clean (100) facet of the cubic polymorph of TaN (distorted structure), Cl atom (bonded to Mo, and to Ta of the surface; Cl-Mo 2.44 Å, Cl-surface Ta 2.41 Å; one of 2 alike) of intact adsorbed MoCl5, coverage 0.65 × 10¹⁴ cm⁻²; PBEsol ΔSCF on r²SCAN+rVV10 geometries (remark: not checked against measurements; the thin slab distorts; the surface is metastable, as it has a lower form; may be in another magnetic state; the slab is probably too thin, so it may be 0.4 eV off); Cl 2p3/2 binding energy shift relative to Cl bonded to H in gas-phase HCl (work function of the adsorbate-free surface added): -4.61 eV
reaction NiCp2(g) → Ni(s) + 5 C2H2(g); ωB97M(2) with measured sublimation enthalpies (remark: the same calculation in ωB97M-V missed its lab check); ΔHr at 298 K: 9.52 eV
OH⁻ attack on Si(OH)₃-F in water leading to Si–F cleavage, 6 extra explicit H2O, [etchant] = 1 M, associative pathway; ωB97M-V/C-PCM//B3LYP-D4 (remark: this method missed its lab check); ΔG‡(25 °C, largest rise from reactants or any earlier minimum): 53.6 kJ/mol; log10 of the pseudo-first-order Eyring rate constant per bond in s⁻¹ at 25 °C and 1 mol/L etchant: 3.4
oxygen-vacancy–nitrogen complex near the interface of an amorphous ZrO₂ film on amorphous SiO₂, 0.3 Å into the a-ZrO₂ from interface 1; HISS (remark: one site in one model; shallow levels aren't counted; the passivant doesn't stay bonded at the defect; the defect moves or rebonds away from this site; includes a wider rearrangement of the stack; a more oxidized form may be more stable; a charge that is stable in HSE06 wasn't tried in r2SCAN); thermodynamically stable charge state with EF at the valence band maximum of amorphous ZrO₂: 5 e; most stable charge state when EF lies at the CBM of a-ZrO₂: -1 e
substitutional Rh (Si site, 1.4 Å deep) in Si-terminated RhSi(011) (MnP prototype), b < a < c setting; rev-vdW-DF2 (remark: this method missed its lab check on pure metals); ΔE_sub (Rh from Rh(s), Si to Si(s)): 2.88 eV; energy of segregation from the corresponding site 4.2 Å deep to this site (negative if favorable): -0.46 eV
monoclinic Hf₀.₅Zr₀.₅O₂, space group P21/c, doped with lithium (6.25% of cation sites) and containing 4.69% compensating oxygen vacancies, fully relaxed Hf₁₅Zr₁₅Li₂O₆₁ supercell, one special quasi-random structure; HSE06 on r²SCAN+rVV10 geometries (remark: not checked against measurements; the polar phase is strongly distorted); highest occupied electronic level measured from that of the polar Pca2_1 structure, with energies lined up at the anions: -0.02 eV; ΔE_CBM vs polar Pca21 phase (anion alignment): -0.19 eV
pristine am-InGaZnO₄ surface, F atom (in ClF2; bonded to Cl) of reacted ClF3 (split into ClF2 (on In and O) and F (on Zn)), coverage 0.86 × 10¹⁴ cm⁻²; r²SCAN ΔSCF on r²SCAN+rVV10 geometries (remark: not checked against measurements; one small patch, and a learned potential made the glass; other products may be lower; less sure, as electrons probably drifted into a level that the hole pulls down); F 1s core-level shift vs. the mean of the 3 F atoms bonded to Cl in gas-phase ClF₃: -0.98 eV; screening-induced part of the F 1s core-level shift relative to the average of 3 F atoms bonded to Cl in free ClF₃ molecules: -1.90 eV
SiHCl₃(ads) → SiCl₃(ads) + H(ads) on NbSi₂(101̄2) (Si termination, Cl precoverage 9.1 nm⁻²), slab area 1.53 × 10⁻¹⁴ cm² per cell; rev-vdW-DF2 (remark: this method missed its lab check on clean surfaces' barriers; the layer has a lower arrangement that the search missed; the surface itself rearranges; counts from the reactant's rearranged layer; the top may be too high, as its layer is in a higher form than the reactant's; the search may have missed a lower arrangement of the layer; may include a further rebuilding of the surface); transition-state energy referenced to the vapour-phase reactant: 1.39 eV
otherwise clean Ge(001)-(2×1) surface, reaction Br* + H* → HBr(g) (recombinative desorption) at facing atoms of two dimer rows (Ge-Br and Sn-H), slab model with a 2.56 nm² lateral cell; rev-vdW-DF2//r²SCAN+rVV10 (remark: not checked against measurements); ΔE to the non-interacting products (reaction energy): 1.15 eV; energy change of reaction up to the adsorbed products: 0.75 eV; desorption energy of the gaseous product: 0.40 eV
oxygen vacancy in 1:2:4 amorphous Ga-Sn-Zn oxide (Ga:Sn:Zn cation ratio); HISS (remark: a learned potential made the glass; leaves out levels buried in the valence band; some of its traps are shallow in r2SCAN, and may ionise in a larger cell); standard deviation over sites of the occupied Kohn-Sham defect level, charge 0: 0.44 eV
Si4O5N2 on Si(001), O atom (bonded to 2 Si at 1.60 to 1.61 Å with an angle of 142°; 3.5 Å from the defect's centre; 4.2 Å into the amorphous Si4O5N2 from the other interface) at an N dangling bond (backed by two Si) with O in place of the N (charge 0; 3.6 Å into the amorphous Si4O5N2 from the interface) in a stack; HSE06 ΔSCF (remark: atoms' shifts narrowly missed their lab check; one small model of the interface); O 1s core-level shift (CLS) referenced to the same atom in the defect-free cell: -0.13 eV
a parallel bilayer of MgCl2 on ZrS2 in AbC CaB stacking, sites lettered from the bottom, anions in capitals, strained to a common lattice; optB86b-vdW (remark: not checked against measurements); E_rel (reference: AbC AbC stacking): 58.95 meV per unit cell; distance from the top atomic plane of the lower layer to the bottom atomic plane of the upper layer: 3.575 Å; potential step ΔV (upper minus lower vacuum): 119.5 mV
zinc-blende gallium monophosphide (F4̄3m), Hg(Ga) defect, charge 0, spin 1/2, about Cs symmetry, nucleus: P with 3 Ga at 2.32 to 2.35 Å and 1 Hg at 2.48 Å, 4.05 Å from the atom with the most spin, mean of 2 alike; r²SCAN on HSE06 geometries (remark: probably depends on the cell's size; sensitive to the k-mesh); N↑ − N↓ in the atom's Voronoi cell: 0.048 electrons
atomic N adsorbed on GaAs(100)-(2×2), ending in As-S pairs, coverage of 0.78 × 10¹⁴ cm⁻²; rev-vdW-DF2//r²SCAN+rVV10 (remark: not checked against measurements); E_slab+ads − E_slab − E_ads,free: -4.12 eV; binding energy relative to ½ N₂ (negative = more stable than ½ N₂): 1.03 eV
(0001) face of wurtzite-structure ZnO after hydroxylation, carrying 5.6 OH bridges per nm², surface Zn atom (bonded to 4 O, and to O of the adsorbate; 1.1 Å below the adsorbate-free surface's top heavy atom) beside the adsorbed product of the step OH* + H2O2 → OOH* + H2O, coverage 0.92 × 10¹⁴ cm⁻²; r²SCAN+rVV10 (remark: the slab has an unscreened polarization field; the product may have lower forms); Zn-O bond length (min): 1.99 Å; longest Zn–O bond: 2.17 Å; interatomic distance of the Zn-O bond (substrate to adsorbate): 2.18 Å
Pt single adatom on one-layer WS₂, 3% biaxial stretch; transition-state theory on rev-vdW-DF2 with r²SCAN+rVV10's prefactor (remark: the same calculation in r2SCAN+rVV10 missed its lab check on barriers); rate constant k_hop(25 °C) per path, easiest direction: 59 s⁻¹; rate constant k_hop(100 °C) per path, easiest direction: 9400 s⁻¹; rate constant k_hop(250 °C) per path, easiest direction: 3e+06 s⁻¹; rate constant k_hop(400 °C) per path, easiest direction: 7.4e+07 s⁻¹